DFT results

α-bismuth sesquioxide, point defect Sn_Bi, Wyckoff position 4e at (0.02, 0.18, 0.36); DFT-HSE06; E(+1/-1) - E_VBM 2.06 eV; E_CBM - E(+1/-1) 1.31 eV
Se2S (C2, monoclinic), point defect V_Se; DD-RSH-CAM (remark: From another starting structure this defect rearranged the whole cell, so a lower form exists, its energies are upper limits, and its levels may be wrong); E(-1/-2) - E_VBM 1.63 eV; E_CBM - E(-1/-2) 0.63 eV
Hg2BeTe3 (Cmc21, orthorhombic), point defect Te_Hg, optimal growth conditions for forming the defect; r2SCAN+rVV10 with HSE06 band edges (remark: further charges may be stable); ΔEf(q = +2) with the Fermi energy at the VBM 1.09 eV; ΔEf(q = +1) with the Fermi energy at the VBM 1.16 eV; ΔEf(q = 0) with the Fermi energy at the VBM 1.33 eV; ΔEf(q = -1) with the Fermi energy at the VBM 2.28 eV; ΔEf(q = -2) with the Fermi energy at the VBM 3.14 eV
(1 1 0) ZrWMo surface (Imma, orthorhombic), terminated by half a layer of WMo over Zr; DFT-r2SCAN; out-of-plane displacement of outer tungsten atoms (positive away from the slab centre) -0.28 Å; out-of-plane displacement of outer molybdenum atoms (positive away from the slab centre) -0.15 Å
Cd4ZnSe5 (R3m, rhombohedral), point defect In_Cd, Wyckoff position 3a (0, 0, 0.4); DD-RSH-CAM; E(+1/0) - E_VBM 2.06 eV; E_CBM - E(+1/0) 0.02 eV
tetragonal silver indium disulfide, point defect Ag_In; DFT-HSE06; E(+1/0) - E_VBM 0.44 eV; E_CBM - E(+1/0) 1.09 eV; E(0/-1) - E_VBM 0.45 eV; E_CBM - E(0/-1) 1.07 eV; E(-1/-2) - E_VBM 0.98 eV; E_CBM - E(-1/-2) 0.54 eV
MgHgS2 (P3m1), self-trapped electron; DFT-r2SCAN (remark: no self-trapped carrier was found); E_trap 0.00 eV
Al4TiO8 (C2/m, monoclinic), point defect Al_i; r2SCAN with HSE06 band edges (remark: further charges may be stable); PL band width W(300 K) for hole capture by the +2 state 0.66 eV